RhScLaSi2 (I-4m2) by DFT-r2SCAN -> resistivity times mean free path, ρλ (along c) 21.53 10⁻¹⁶ Ω m²
Ag3YGe (P4mm) by DFT-r2SCAN -> resistivity times mean free path, ρλ (along c) 14.53 10⁻¹⁶ Ω m²
AgCuAl2 (I-4m2) by DFT-PBEsol (remark: doubtful) -> resistivity times mean free path, ρλ (along c) 9.158 10⁻¹⁶ Ω m²
TiRuPt (P63/mmc) by DFT-r2SCAN -> resistivity times mean free path, ρλ (along c) 9.873 10⁻¹⁶ Ω m²
RuW2Ta2 (I4/mmm) by DFT-r2SCAN -> resistivity times mean free path, ρλ (along c) 16.26 10⁻¹⁶ Ω m²
CaGeO (P4/nmm) by DFT-PBEsol -> resistivity times mean free path, ρλ (along c) 380.9 10⁻¹⁶ Ω m²
LaHf2Ga2 (I4/mmm) by DFT-PBEsol -> resistivity times mean free path, ρλ (along c) 9.324 10⁻¹⁶ Ω m²
TaAu3Zn2 (P4/mmm) by DFT-PBEsol -> resistivity times mean free path, ρλ (along c) 17.17 10⁻¹⁶ Ω m²
Mg3Au2Ag (P4/mmm), on the lattice of Mg3Ir2Ag by DFT-PBEsol -> resistivity times mean free path, ρλ (along c) 10.23 10⁻¹⁶ Ω m²
AgPdSc (P6_3/mmc) by DFT-r2SCAN -> resistivity times mean free path, ρλ (along c) 12.45 10⁻¹⁶ Ω m²
AlV2C (R-3m) by DFT-r2SCAN -> resistivity times mean free path, ρλ (along c) 10.45 10⁻¹⁶ Ω m²
In2Sc2O (R-3m) by DFT-r2SCAN -> resistivity times mean free path, ρλ (along c) 32.70 10⁻¹⁶ Ω m²